First-principles data

## Cr3Te4 in R-3m
r2SCAN+rVV10 results
density: 6.30 g/cm³
energy above competing phases: 55 meV/atom
cohesive energy: 3.44 eV/atom
states at Fermi level: 0.24 per eV per atom